With r²SCAN, we obtain for MoNTa (P4/nmm, #129) a D(E) averaged from about 0.2 eV below to about 0.2 eV above EF of 0.475 states/eV per atom, a polarization-averaged intraband plasma energy of 4.388 eV, a basal-plane Drude plasma energy ħω_p of 4.957 eV, a ħω_p,c of 2.938 eV, an orientation-averaged ρλ product of 12.58 10⁻¹⁶ Ω m² and a ρλ figure of merit for basal-plane transport of 10.19 10⁻¹⁶ Ω m².
With WC, we obtain for Sb2Sc3Se (P-3m1, #164) (with the lattice vectors of Y3Sb2Se) a D(E) averaged from about 0.2 eV below to about 0.2 eV above EF of 0.512 states/eV per atom.
With r²SCAN, we obtain for Ti3W (Cmmm, #65) a D(E) averaged from about 0.2 eV below to about 0.2 eV above EF of 1.746 states/eV per atom, an average Fermi velocity of 2.427 10⁵ m/s, a polarization-averaged intraband plasma energy of 4.880 eV and an orientation-averaged ρλ product of 6.732 10⁻¹⁶ Ω m².
Calculations on Ti3N (P6322) with HSE06 yield a D(E) averaged from about 0.2 eV below to about 0.2 eV above EF of 0.229 states/eV per atom, a G_VRH of 84.45 GPa, a polycrystalline Young's modulus (Hill) of 219.3 GPa, an elastic modulus C11 of 290.9 GPa, an elastic modulus C12 of 143.7 GPa and an elastic modulus C13 of 100.7 GPa.
With r²SCAN, we obtain for BiSeZr (Immm, #71) (with the lattice vectors of ZrSbSe) a D(E) averaged from about 0.2 eV below to about 0.2 eV above EF of 0.211 states/eV per atom.
With HSE06, we obtain for RbF2 (I4/mmm) (+1% uniaxial strain along [100]) a D(E) averaged from about 0.2 eV below to about 0.2 eV above EF of 1.254 states/eV per atom and an average Fermi velocity of 1.398 10⁵ m/s.
Calculations on HfPt7 (Fm-3m, #225) with HSE06 yield a D(E) averaged from about 0.2 eV below to about 0.2 eV above EF of 0.795 states/eV per atom, a G_VRH of 74.30 GPa, a polycrystalline Young's modulus (Hill) of 203.3 GPa, an elastic modulus C11 of 323.8 GPa, an elastic modulus C12 of 222.9 GPa and an elastic modulus C44 of 96.35 GPa.
With LDA, we obtain for As2GaTi6 (P-62m, #189) a D(E) averaged from about 0.2 eV below to about 0.2 eV above EF of 0.408 states/eV per atom.
Calculations on GeHf2 (I4/mcm, #140) (sheared by +1.5% between the [001] and [110] axes) with HSE06 yield a D(E) averaged from about 0.2 eV below to about 0.2 eV above EF of 0.338 states/eV per atom, an energy relative to the unstrained structure of 1.388 meV per atom and a shear stress τ of 1.607 GPa.
With r²SCAN, we obtain for CrFe3Ir3V (P-6m2, #187) (remark: doubtful) a D(E) averaged from about 0.2 eV below to about 0.2 eV above EF of 0.845 states/eV per atom.
With LDA+SOC, we obtain for PPt5Zn (P4/mmm, #123) a D(E) averaged from about 0.2 eV below to about 0.2 eV above EF of 0.467 states/eV per atom.
Calculations on AuCuSr2 (R3m, #160) with vdW-DF3-opt1 yield a D(E) averaged from about 0.2 eV below to about 0.2 eV above EF of 0.571 states/eV per atom.
Calculations on Al2C (P63/mmc) with PBEsol+D3 (remark: doubtful) yield a D(E) averaged from about 0.2 eV below to about 0.2 eV above EF of 0.064 states/eV per atom.
Calculations on CHf2Mo2N3 (P4/mmm, #123) with r²SCAN yield a D(E) averaged from about 0.2 eV below to about 0.2 eV above EF of 0.536 states/eV per atom.
With PBEsol, we obtain for Sc2NbZn (P4/mmm) a D(E) averaged from about 0.2 eV below to about 0.2 eV above EF of 0.890 states/eV per atom and an average Fermi velocity of 2.933 10⁵ m/s.
With LDA (VWN), we obtain for Co4IrNb (F-43m, #216) a D(E) averaged from about 0.2 eV below to about 0.2 eV above EF of 1.684 states/eV per atom, a DOS spin polarization near EF of -56.45 % and a largest local magnetic moment (spin contribution) of 1.336 μB.